{"formula": "Sn2SSe", "sg": "Pmn21", "xc": "rev-vdW-DF2", "formation energy [eV/atom]": -0.53}
{"formula": "FeCoF4", "sg": "Cmmm", "xc": "SCAN", "magnetic moment [μB/atom]": 0.17}
{"formula": "LaYSc₂O₆", "sg": "Cm", "case": "-1% biaxial strain in the (001) plane", "xc": "vdW-DF-cx", "theoretical band gap [eV]": 3.14}
{"formula": "CdMnSSe", "sg": "P3m1", "case": "spins ferromagnetic", "xc": "PBE+D2", "magnetic moment [μB/atom]": 1.25}